| formula | symmetry | case | theory | remark | result |
|---|---|---|---|---|---|
| tetragonal YSc4Ir5 | P4/mmm, #123 | neutral scandium on the yttrium site, 40-atom cell, from the pure elements | HSE06 | doubtful: it includes the strain energy of another functional's geometry | ΔEf -0.53 eV |
| orthorhombic BaCaPb4 | Pnma, #62 | - | PBEsol | doubtful: the cell and its end members may not have kept one structure | mixing enthalpy with respect to Pnma BaPb2 and Pnma CaPb2 11.74 meV atom⁻¹ |
| ZrNb2Mo2 | Cmcm | (001) surface, 7.0 Å film | PBEsol | - | electron work function 4.66 eV |
| monoclinic Mg2GeSiO6 | P21/c, #14 | - | PBEsol | - | electron effective mass 0.45 m₀ |
| shandite-type Pd3Pb2Se2 | - | neutral lead self-interstitial, 28-atom cell | MS-B86bl | - | DOS within ~0.4 eV of EF 0.301 states/eV per atom |
| (110)-oriented cubic Ra2PbTeO6 surface | Fm-3m, #225 | 12.3 Å film | MS-B86bl | doubtful: it includes the strain energy of another functional's geometry | surface energy σ 0.47 J/m^2 |
| Ta5W4Ru | - | (110) slab, about 9 Å thick | HSE06 | - | electron work function 4.84 eV |
| Sr2Rh4CuSb3 | P-4m2 | neutral Sr vacancy, 30-atom cell | HSE06 | - | DOS within ~0.4 eV of EF 0.487 states/eV per atom |
| trigonal Zr2Pd4ZnAl | P-3m1, #164 | - | PBEsol | without LO-TO splitting | highest-frequency Γ mode without LO–TO splitting 320 1/cm |
| 4H-germanium | - | substitutional iridium (site 2 of 2), 1 in 32 | r²SCAN | doubtful | total magnetization of the cell 0.222 μ_B; largest atomic spin magnetic moment 0.045 μ_B |
| monoclinic Sn5Se7 | C2/m, #12 | - | PET-OMat-S (machine-learned potential) | - | bulk modulus K 19 GPa |
| orthorhombic Pd3Se | Cmcm, #63 | - | PET-MAD-S 1.6 (machine-learned potential) | - | heat of formation -0.20 eV atom⁻¹ |
| LaGa6 | P4/nbm | Ge substituting for Ga (5-fold site), 1 in 24 | PBEsol | doubtful | substitutional energy 0.04 eV |
| K2CdO2 | Pbcn | (010) surface, 6.1 Å film | r²SCAN+D3(BJ)-ATM | doubtful: the cells may differ in a second way, such as a distortion that only some of them made, so their differences needn't come from the stated change | ionization energy 2.58 eV |
| monoclinic Ca6O5F | C2/m, #12 | - | SevenNet-0 (machine-learned potential) | - | average volume per atom 14.4 Å3/atom |
| ZrCrB | P4/nmm | - | LAK | - | DOS within ~0.4 eV of EF 0.589 states/eV per atom |
| tetragonal Y2Pt5Si2 | P4/mmm, #123 | substitutional titanium impurity at the yttrium site (12-fold site), 1 in 8 | HSE06 | - | DOS within ~0.4 eV of EF 0.322 states/eV per atom |
| triclinic La3Al2I2 | P-1, #2 | neutral aluminum on the iodine site (next to 5 La), 28-atom cell | r²SCAN+D3(BJ) | - | DOS within ~0.4 eV of EF 0.659 states/eV per atom |
| Nb4AlC3 | P63/mmc | Mo substituting for Nb (3-fold site), 4.17% Mo | rev-vdW-DF2 | - | DOS within ~0.4 eV of EF 0.322 states/eV per atom |
| tetragonal PrTeCl | P4/nmm, #129 | substitutional selenium impurity at the chlorine site, 12.5% Se | PBEsol | - | calculated E_gap (HOMO-LUMO) 0.000 eV |
| orthorhombic W2ZrMoS8 | Pmm2, #25 | - | r²SCAN+rVV10 | - | a-axis length 3.251 Å; b 12.34 Å; cell length c 5.695 Å; theoretical density 5.898 g/cm³; average nearest-neighbor distance 2.429 Å; mean separation ⟨d⟩ between zirconium and its 6 closest neighbors 2.522 Å |
| rhombohedral Ac2SH4 | R-3m, #166 | neutral hydrogen vacancy (11-fold site), 49-atom cell, from the pure elements | HSE06 | doubtful: it includes the strain energy of another functional's geometry | ΔEf 1.18 eV |
| (100)-oriented tetragonal SrIrGe3 surface | I4mm, #107 | 11.1 Å film | PBEsol | - | electron work function 3.98 eV |
| (110)-oriented tetragonal Zr2AgIn surface | P4/mmm, #123 | 4.4 Å film | r²SCAN | - | electron work function 3.90 eV |
| monoclinic Ba2SI2 | C2/m, #12 | - | HSE06+D3 | - | harmonic average of the effective mass of holes over crystal directions 0.922 m₀ |
| (010)-oriented orthorhombic Ba2SnGe surface | Amm2, #38 | 7.7 Å film | MGGAC | - | DOS within ~0.2 eV of EF 0.880 states/eV per atom |
| hexagonal Mg3RhPd2Ga3 | P-62m, #189 | substitutional calcium impurity at the magnesium site, 1 in 9 | r²SCAN | - | a-axis length 7.012 Å; cell length c 3.542 Å; mean dopant-site bond length (CN = 13) 3.108 Å; relative variation of the volume per atom 4.908 % |
| SrAuP | P-6m2 | (11-20) surface, 10.6 Å film | PET-OMat-S (machine-learned potential) | - | surface energy σ 0.72 J/m^2 |
| In4NP3 | Pmm2 | S substituting for N, 1 in 4 | LDA | - | substitutional energy -1.36 eV |
| Ru2AuAl3 | P4/mmm | (110) surface, 6.5 Å film | MS0 | doubtful: it includes the strain energy of another functional's geometry | surface energy σ 2.02 J/m^2 |
| orthorhombic Zn6S5Se | C222, #21 | - | r²SCAN | - | a-axis length 5.437 Å; b 16.29 Å; cell length c 5.436 Å |
| tetragonal Sc4FeCo3 | I4/mmm, #139 | substitutional rhodium impurity at the cobalt site (site 1 of 2), 1 in 12 | HSE12s | - | DOS within ~0.4 eV of EF 0.303 states/eV per atom |